DFT results

| Formula | Space group | System | Functional | Remark | Result |
|---|---|---|---|---|---|
| Ca4ZnTe4S | Immm | - | MS1 | doubtful: it includes the strain energy of another functional's geometry | ΔH_f -1.4 eV atom⁻¹ |
| Mg2PbZnTe4 | Pm | - | GW (G0W0@PBEsol) | - | threshold energy for strong absorption (10 per micrometer) 2.546 eV; R at 589 nm 27.01 %; n at 589 nm 3.164; absorption index k at 589 nm 0.005; n at 193 nm 1.739; absorption index k at 193 nm 2.153 |
| TiNiZn4Cd2 | P4/mmm | lattice parameters set to MnNiZn4Cd2 values | PBEsol | - | R at 589 nm 60.25 %; n at 589 nm 3.993; absorption index k at 589 nm 3.905; n at 193 nm 0.772; absorption index k at 193 nm 2.263 |
| Pd20AgAu3 | I4/mmm | uniaxial strain ∥ [110]: +2.4% | HSE06 | - | computed electronic band gap 0.0 eV |